{"compound": "CdCN2", "space_group": "R-3m", "system": "+1.6% biaxial strain in the (11-20) plane, other dimensions held", "method": "HSE06+BSE", "exciton binding energy (lowest direct state) [eV]": 0.425, "index of refraction n at a wavelength of 589 nm accounting for electron-hole attraction": 2.147}
{"compound": "SiO2", "space_group": "C2221", "system": "+3% uniaxial strain along [001]", "method": "HSE06+BSE", "exciton binding energy (lowest direct state) [eV]": 1.363, "index of refraction n at a wavelength of 589 nm accounting for electron-hole attraction": 1.544, "measured": "unstrained SiO2 (amorphous): refractive index 1.46 (infrared); unstrained SiO2 (α-quartz, P3121): exciton binding energy 0.6 eV (single crystal, approximate, absorption edge minus first exciton peak)"}
{"compound": "Ca3AlGa2Si2TaO14", "space_group": "C2", "method": "HSE06+BSE", "exciton binding energy (lowest direct state) [eV]": 1.284, "lowest optically allowed excitonic transition energy [eV]": 4.840, "index of refraction n at a wavelength of 589 nm accounting for electron-hole attraction": 1.881}
{"compound": "trifluorophosphine (PF3)", "space_group": "Ama2, #40", "method": "HSE06+BSE", "exciton binding energy (lowest direct state) [eV]": 2.827, "lowest optically allowed excitonic transition energy [eV]": 4.629, "index of refraction n at a wavelength of 589 nm accounting for electron-hole attraction": 1.536}
{"compound": "RbMgTlF4", "space_group": "I4mm, #107", "method": "HSE06+BSE", "exciton binding energy (lowest direct state) [eV]": 0.934, "lowest optically allowed excitonic transition energy [eV]": 4.417, "index of refraction n at a wavelength of 589 nm accounting for electron-hole attraction": 1.834}
{"compound": "ordered Zr0.5Ti0.5O2", "space_group": "C2, #5", "system": "under biaxial strain of +3% in the (001) plane", "method": "G0W0+BSE", "exciton binding energy (lowest direct state) [eV]": 0.882, "lowest optically allowed excitonic transition energy [eV]": 4.168, "index of refraction n at a wavelength of 589 nm accounting for electron-hole attraction": 2.247, "measured": "Zr0.5Ti0.5O2 (Pbcn): refractive index 2.2 (film, at 500 nm)"}
{"compound": "Rb4HCl2Br", "space_group": "P2/m, #10", "system": "uniaxially strained by -1% along [100]", "method": "G0W0+BSE", "exciton binding energy (lowest direct state) [eV]": 1.418, "lowest optically allowed excitonic transition energy [eV]": 5.135, "index of refraction n at a wavelength of 589 nm accounting for electron-hole attraction": 1.626}
{"compound": "CsTiO6Cl", "space_group": "P312", "system": "-1.2% biaxial strain in the (0001) plane", "method": "HSE06+BSE", "exciton binding energy (lowest direct state) [eV]": 1.139}
{"compound": "orthorhombic indium orthovanadate", "method": "HSE06+BSE", "exciton binding energy (lowest direct state) [eV]": 1.428, "lowest optically allowed excitonic transition energy [eV]": 3.358, "index of refraction n at a wavelength of 589 nm accounting for electron-hole attraction": 2.054}
{"compound": "aluminium tantalate (AlTaO4)", "space_group": "P2/c, #13", "method": "HSE06+BSE", "exciton binding energy (lowest direct state) [eV]": 0.952, "lowest optically allowed excitonic transition energy [eV]": 4.700, "index of refraction n at a wavelength of 589 nm accounting for electron-hole attraction": 2.127}
{"compound": "RbMgAsCl6", "space_group": "P312, #149", "method": "G0W0+BSE", "exciton binding energy (lowest direct state) [eV]": 1.199, "lowest optically allowed excitonic transition energy [eV]": 4.574, "index of refraction n at a wavelength of 589 nm accounting for electron-hole attraction": 1.879}
{"compound": "aluminium niobate (AlNbO4)", "space_group": "F-43m, #216", "system": "same cell size and shape as AlVO4", "method": "HSE06+BSE", "exciton binding energy (lowest direct state) [eV]": 2.338, "lowest optically allowed excitonic transition energy [eV]": 4.579, "index of refraction n at a wavelength of 589 nm accounting for electron-hole attraction": 1.628}